Simulation summary

| formula | case | functional | remark | E_act (adsorbed reactants → TS) [eV] |
|---|---|---|---|---|
| (101) surface of α-cristobalite SiO2 with a single-silanol density of 4.9 nm⁻² | etch step (*O)2SiF2 + HCl(g) + NH3(g) → (*O)SiClF2 + *OH + NH3(g) (HCl breaking the Si-O back bond, with NH3 as the proton's relay; once the site has reacted with 1 HF), 1.63 nm² surface cell | RPBE//r2SCAN+rVV10 | r2SCAN+rVV10 missed its lab check on barriers; a higher saddle may lie on the way; a proton is already shared or passed in the adsorbed state; the saddle covers only a later part of the step | 1.42 |